Formula, Case, Method, Remark, Mean distance moved by the anions relative to the cations [angstrom], Mean effective charge of an anion over its switching displacement [e]
Ce-doped polar orthorhombic Hf0.5Zr0.5O2 (Pca2₁) with Ce on 6.25% of cation sites, "Hf15Zr15Ce2O64 SQS (one configuration), (111) film strained biaxially by -2%, collective polarization reversal, o-t-o path", r2SCAN+rVV10, -, 0.589, -1.96
Ti-doped polar orthorhombic HfO2 (Pca2₁) with Ti on 6.25% of cation sites, "ε = 0% (biaxial), (111) film, Hf30Ti2O64 SQS supercell, uniform P reversal, spacer and polar layers trading places", r2SCAN+rVV10, -, 0.567, -1.95
Ce-doped polar orthorhombic HfO2 (Pca2₁) with Ce on 6.25% of cation sites, "(111) epitaxial film, biaxial strain of -3%, alloy modelled by one Hf30Ce2O64 SQS, spatially uniform switching by oxygen transit through the metal planes, via Pbcm", r2SCAN+rVV10, -, 0.662, -2.04
polar orthorhombic (Pca21) HfO2 with La on 3.12% of the cation sites and Ta on 3.12% of the cation sites, "stress-free, one quasi-random Hf30LaTaO64 cell, uniform polarization reversal with oxygen crossing the cation planes, through Pbcm", r2SCAN+rVV10, -, 0.695, -2.04
Ti-doped polar orthorhombic Hf0.5Zr0.5O2 (Pca2₁) with Ti on 6.25% of cation sites, "(001) epitaxial film, biaxial strain of 0%, alloy modelled by one Hf15Zr15Ti2O64 SQS, spatially uniform switching by oxygen transit through the metal planes, via Pbcm", r2SCAN+rVV10, -, 0.698, -2.03
"polar orthorhombic HfO2 (S.G. 29, Pca21), 1.56% O site vacancies, uncompensated", "(001) film at -2% biaxial strain, Hf32O63 cell, uniform polarization reversal with oxygen crossing the cation planes, through Pbcm", r2SCAN+rVV10, -, 0.684, -1.98
"Pca2₁ Hf0.5Zr0.5O2 with 3.12% Ca on cation sites, compensated by vacancies on 1.56% of O sites", "(001) epitaxial film, biaxial strain of +2%, alloy modelled by one Zr16Hf15CaO63 SQS, spatially uniform switching by oxygen transit through the metal planes, via Pbcm", r2SCAN+rVV10, -, 0.728, -2.07
polar orthorhombic (Pca21) Hf0.5Zr0.5O2 with Cd on 6.25% of the cation sites and compensating vacancies on 3.12% of the O sites, "stress-free, one quasi-random Hf15Zr15Cd2O62 cell, uniform polarization reversal with the polar and spacer layers swapping roles", r2SCAN+rVV10, -, 0.536, -1.97
"polar orthorhombic (Pca2_1) HfO2, La on 6.25% of cation sites, Gd on 6.25% of cation sites, compensating O vacancies on 3.12% of O sites", "unstressed, one Hf28La2Gd2O62 SQS, uniform polarization inversion, polar → tetragonal → reversed polar", r2SCAN+rVV10, includes an atom's hop to another site, 0.413, -1.98
"Pca2₁ Hf0.5Zr0.5O2 with 6.25% Gd on cation sites, compensated by vacancies on 1.56% of O sites", "Hf15Zr15Gd2O63 SQS (one configuration), (001) film strained biaxially by 0%, collective polarization reversal, o-t-o path", r2SCAN+rVV10, -, 0.533, -1.96
polar orthorhombic (Pca21) HfO2 with Ca on 3.12% of the cation sites and compensating vacancies on 1.56% of the O sites, "(001) film at -1% biaxial strain, one quasi-random Hf31CaO63 cell, uniform polarization reversal with the polar and spacer layers swapping roles", r2SCAN+rVV10, -, 0.558, -1.99
Ce-doped polar orthorhombic HfO2 (Pca2₁) with Ce on 25% of cation sites, "stress-free cell, one SQS of composition Hf24Ce8O64, uniform +P to -P reversal, polar ↔ spacer layers", r2SCAN+rVV10, -, 0.487, -1.92
"polar orthorhombic (Pca21) HfO2 with 25% Zr on the cation sites, the dopants filling adjacent cation planes in turn, normal to the b axis", "crossing pathway (O through the cation planes, via Pbcm), uniform ferroelectric switching in a Hf24Zr8O64 supercell at zero stress", r2SCAN+rVV10, -, 0.690, -2.04
"Pca2₁ HfO2 with 3.12% Ba on cation sites, compensated by vacancies on 1.56% of O sites", "(111) epitaxial film, biaxial strain of 0%, alloy modelled by one Hf31BaO63 SQS, spatially uniform switching by oxygen transit through the metal planes, via Pbcm", r2SCAN+rVV10, -, 0.668, -2.05
"Pca2₁ HfO2 with 3.12% Sr on cation sites, compensated by vacancies on 1.56% of O sites", "Hf31SrO63 SQS (one configuration), (001) film strained biaxially by -2%, collective polarization reversal, o-t-o path", r2SCAN+rVV10, the tetragonal structure is distorted, 0.559, -2.02
polar orthorhombic (Pca21) Hf0.5Zr0.5O2 with Mg on 3.12% of the cation sites and compensating vacancies on 1.56% of the O sites, "(111) film at +3% biaxial strain, one quasi-random Zr16Hf15MgO63 cell, uniform polarization reversal with the polar and spacer layers swapping roles", r2SCAN+rVV10, -, 0.457, -1.95
"Pca2₁ ZrO2 with 6.25% Gd on cation sites, compensated by vacancies on 1.56% of O sites", "Zr30Gd2O63 SQS (one configuration), (001) film strained biaxially by 0%, collective polarization reversal, o-t-o path", r2SCAN+rVV10, -, 0.521, -1.99
"polar orthorhombic (Pca2_1) ZrO2, Al on 3.12% of cation sites, Y on 3.12% of cation sites, compensating O vacancies on 1.56% of O sites", "stress-free cell, one SQS of composition Zr30AlYO63, uniform +P to -P reversal, polar ↔ spacer layers", r2SCAN+rVV10, -, 0.489, -1.96
polar orthorhombic (Pca21) ZrO2 with Si on 3.12% of the cation sites, "stress-free, one quasi-random Zr31SiO64 cell, uniform polarization reversal with oxygen crossing the cation planes, through Pbcm", r2SCAN+rVV10, -, 0.755, -2.03
"polar orthorhombic (Pca21) ZrO2 with 12.5% Ce on the cation sites, the dopants filling adjacent cation planes in turn, normal to the a axis", "mechanically free, Zr28Ce4O64 cell, homogeneous polarization reversal along the pathway through the tetragonal polymorph", r2SCAN+rVV10, -, 0.560, -1.95
"polar orthorhombic HfO2 (S.G. 29, Pca21), 1.56% O site vacancies, uncompensated", "crossing pathway (O through the cation planes, via Pbcm), uniform ferroelectric switching in a Hf32O63 supercell at zero stress", r2SCAN+rVV10, -, 0.690, -2.05
Pca2₁ ZrO2 with 3.12% Sc on cation sites and 1.56% F on anion sites, "unstressed, one Zr31ScO63F SQS, uniform polarization inversion, polar → tetragonal → reversed polar", r2SCAN+rVV10, -, 0.571, -1.93
lanthanum-doped wurtzite GaN (8.33% of cation sites), "ε = 0% (biaxial), (0001) film, Ga44La4N48 SQS supercell, collective wurtzite-to-wurtzite inversion via the layered-hexagonal geometry", r2SCAN+rVV10, -, 1.273, -2.97
"Pca2₁ Hf0.5Zr0.5O2 with 6.25% Y on cation sites, compensated by vacancies on 1.56% of O sites", "ε = +1% (biaxial), (001) film, Hf15Zr15Y2O63 SQS supercell, uniform P reversal, spacer and polar layers trading places", r2SCAN+rVV10, -, 0.512, -1.92
"Pca2₁ Hf0.5Zr0.5O2 with 6.25% Sr on cation sites, compensated by vacancies on 3.12% of O sites", "unstressed, one Hf15Zr15Sr2O62 SQS, uniform polarization inversion, SA-type oxygen displacement across the cation planes, Pbcm structure on the path", r2SCAN+rVV10, -, 0.680, -2.01
cation-codoped polar orthorhombic HfO2 containing Lu (6.25% of cation sites) and Nb (6.25% of cation sites), "unstressed, one Hf28Lu2Nb2O64 SQS, uniform polarization inversion, SA-type oxygen displacement across the cation planes, Pbcm structure on the path", r2SCAN+rVV10, -, 0.690, -2.03
HfO2 in space group Pca2₁ (No. 29), "stress-free, uniform polarization reversal with the polar and spacer layers swapping roles", r2SCAN+rVV10, -, 0.572, -1.95
polar orthorhombic (Pca21) Hf0.5Zr0.5O2 with Co on 6.25% of the cation sites and compensating vacancies on 3.12% of the O sites, "stress-free, one quasi-random Hf15Zr15Co2O62 cell, uniform polarization reversal through the tetragonal structure", r2SCAN+rVV10, the tetragonal structure is distorted, 0.501, -1.97
"polar orthorhombic HfO2 (S.G. 29, Pca21), 6.25% O site vacancies, uncompensated", "mechanically free, Hf32O60 cell, homogeneous polarization reversal along the pathway through the tetragonal polymorph", r2SCAN+rVV10, -, 0.637, -1.94
"polar orthorhombic (Pca21) HfO2 with 6.25% Si on the cation sites, the dopants filling adjacent cation planes in turn, normal to the b axis", "crossing pathway (O through the cation planes, via Pbcm), uniform ferroelectric switching in a Hf30Si2O64 supercell at zero stress", r2SCAN+rVV10, -, 0.786, -2.05
polar orthorhombic (Pca21) Hf0.5Zr0.5O2 with La on 6.25% of the cation sites and compensating vacancies on 1.56% of the O sites, "stress-free, one quasi-random Hf15Zr15La2O63 cell, uniform polarization reversal through the tetragonal structure", r2SCAN+rVV10, the tetragonal structure is distorted, 0.522, -1.96
"Pca2₁ Hf0.5Zr0.5O2 with 6.25% Mn on cation sites, compensated by vacancies on 3.12% of O sites", "unstressed, one Hf15Zr15Mn2O62 SQS, uniform polarization inversion, SA-type oxygen displacement across the cation planes, Pbcm structure on the path", r2SCAN+rVV10, -, 0.697, -1.99